First-principles data

NO adsorbed on bare GaN(10-10), coverage 1.01 per nm², intact by r2SCAN+rVV10 -> shortest bond from adsorbate O to surface Ga 1.89 Å, minimum N–N bond length, adsorbate to surface 1.44 Å, largest change in d(N–O) from the free to the adsorbed molecule 0.216 Å